First-principles data

With r2SCAN+rVV10, we obtain for a C atom (in C3H9Si; bonded to 3 H and Si; one of 3 alike) of the adsorbed product of the step O-H* + SiMe3(NMe2) → O-SiMe3* + HNMe2 on OH-terminated m-ZrO₂(001) (7.5 bridging OH nm⁻²) (adsorption density 0.93 nm⁻²) (remark: the product may have lower forms) a r(C-H) of 1.09 angstrom, a r(C-Si) of 1.87 angstrom and a height along the surface normal, measured from the adsorbate-free slab's topmost heavy atom of 2.3 angstrom.

With transition-state theory on rev-vdW-DF2//r2SCAN+rVV10, we obtain for the etch step (*O)2SiF2 + HF(g) + NH3(g) → (*O)SiF3 + *OH + NH3(g) (HF breaking the Si-O back bond, with NH3 as the proton's relay; once the site has reacted with 1 HF) on α-cristobalite SiO₂(101) with 4.9 ≡Si-OH per nm² (one OH per surface Si bearing it) (cell area 1.63 nm²) (remark: r2SCAN+rVV10 missed its lab check on barriers; a higher saddle may lie on the way; the products lie above the transition state) a common logarithm of the elementary-step rate constant in s⁻¹ at 25 °C, referenced to the adsorbed state of 1.8, a common logarithm of the elementary-step rate constant in s⁻¹ at 250 °C, referenced to the adsorbed state of 6.7 and a common logarithm of the elementary-step rate constant in s⁻¹ at 600 °C, referenced to the adsorbed state of 9.3.

Calculations on a copper dopant on a germanium site (Cu(Ge)) in rutile GeO₂ (charge 0, spin 3/2, about Cs symmetry, nucleus: O with 2 Ge at 1.85 Å and 1 Cu at 1.95 Å, 1.95 Å from the atom with the most spin, mean of 2 alike) with r2SCAN on HSE06 geometries yield a ¹⁷O CQ of 7.82 MHz and an atomic spin population (Voronoi partitioning) of 0.142 electrons.

Calculations on Ni(EtCp)2 adsorbed on Ni/Si-terminated NiSi(111) precovered with 5.2 Cl per nm² (A = 1.54 nm²) with RPBE//rev-vdW-DF2 (remark: the same calculation in rev-vdW-DF2 missed its lab check on clean surfaces; the layer rearranges into a higher form than its reference, and a lower one may exist; the search may have missed a lower arrangement of the layer) yield an Ead (negative = bound) of 0.64 eV and a ΔΔE_ads vs. clean surface (positive = weaker binding) of 1.23 eV.

Calculations on a Si₂Ge≡Si• defect at the SiO₂/Si₀.₅Ge₀.₅(001) interface, Si₀.₅Ge₀.₅ pseudomorphic to Si (0.8 Å into the Si0.5Ge0.5 from interface 2, total charge 0, reaction: Si• + HF → Si-F + H) with RPBE (remark: one path at one site in one model; not checked against measurements) yield a reaction energy from isolated reactants to isolated products of 0.73 eV.

With LC-ωPBE-D3(BJ)/SMD//B3LYP-D4, we obtain for the attack of HF₂⁻, accompanied by NH₄⁺, that cleaves the Si–O bond of Si(OSiH₃)₃-OSiH₃ (a molecular model of SiO₂) in water (associative reaction path, 1 M etchant as a preformed complex, 3 added explicit waters) (remark: this method missed its lab check; the change with temperature is unreliable) a log10 of the reaction rate per bond in 1/s from the Eyring equation at 80 °C with the preassociated etchant complex at 1 M of 2.4.

Calculations on an In atom (bonded to 6 O; 3.92 Å from the defect) at an O vacancy holding two H (charge 0; as two H on metals; the missing O was bonded to 1 In and 2 Ga; nearest metals Ga at 2.0 Å, Ga at 2.1 Å, In at 2.4 Å, In at 2.9 Å and Ga at 3.6 Å) in indium gallium oxide (amorphous, 2 In per 1 Ga) with r²SCAN (remark: not checked against measurements; a learned potential made the glass; with the core hole its sign may differ) yield a ΔEB(In 1s, initial state) with respect to the pristine-film In average of -0.14 eV and an initial-state In 1s core-level shift (CLS) from the same atom's binding energy in the pristine structure of -0.02 eV.

Calculations on a C atom (in C3H9Si; bonded to 3 H and Si; C-Si 1.90 Å) of reacted SiMe3Cl (split into C3H9Si (on O) and Cl (on Hf)) on bare amorphous HfO₂ substrate (adsorption density 0.84 nm⁻²) with r2SCAN ΔSCF on r2SCAN+rVV10 geometries (remark: its lab check passed, but had no case like this; one small patch, and a learned potential made the glass; other products may be lower) yield a C 1s BE (vs. E_vac of the adsorbate-free surface, one-point calibration to experiment) of 289.56 eV.

Calculations on silicon on the gallium sublattice at the Ga-core Lomer dislocation in GaAs (F4̄3m) (Burgers vector 1/2⟨110⟩, line along ⟨110⟩, glide plane (001), core structure: 5/7 ring, one defect per 16.0 Å of line) with HSE06 on r2SCAN geometries (remark: the same calculation in r2SCAN missed its lab check in Si; includes the potential of a charged line, which depends on the cell; the crystal between the cell's cores is strongly sheared) yield a binding energy to the dislocation (positive = attractive) at a Fermi level 0.28 eV above the VBM of 1.07 eV and a binding energy to the dislocation (positive = attractive) at a Fermi level 0.69 eV above the VBM of 1.07 eV.

With r²SCAN, we obtain for an O atom (bonded to 2 Ga and 1 Zn; 3.35 Å from the defect) at an O vacancy (charge +2; the missing O was bonded to 2 Ga and 1 Zn; nearest metals Zn at 2.2 Å, Ga at 2.4 Å, Ga at 2.9 Å, Zn at 3.3 Å and Ga at 3.3 Å) in gallium zinc oxide (amorphous, 5 Ga per 1 Zn) (remark: such values missed their lab check; a learned potential made the glass; includes a lasting rearrangement of the glass) a ¹⁷O C_Q of 5.50 MHz and a η (EFG) of 0.27.

Calculations on Ti(CH3CH(CH3)O)4 adsorbed on Si-terminated C54-TiSi2(111) precovered with 7.7 Cl per nm² (A = 1.82 nm²) with optB88-vdW//rev-vdW-DF2 (remark: the same calculation in rev-vdW-DF2 missed its lab check on clean surfaces; the surface itself rearranges; an adsorbed state may be short-lived; may include a further rebuilding of the surface; the clean surface was searched harder than the layer; it binds differently on the clean surface) yield a ΔΔE_ads vs. clean surface (positive = weaker binding) of 1.08 eV.

With HSE06, we obtain for a platinum dopant on a gallium site (Pt(Ga)) in GaP (charge -2, spin 1/2, about Cs symmetry, nucleus: P with 1 Pt at 2.32 Å and 3 Ga at 2.33 to 2.34 Å, 2.32 Å from the atom with the most spin) an atomic spin population (Voronoi partitioning) of 0.189 electrons, a site-projected net spin of s character (PAW sphere) of 0.021 electrons, a spin-up minus spin-down p occupation in the atom's PAW sphere of 0.086 electrons and a d-orbital spin population in the atom's PAW sphere of 0.002 electrons.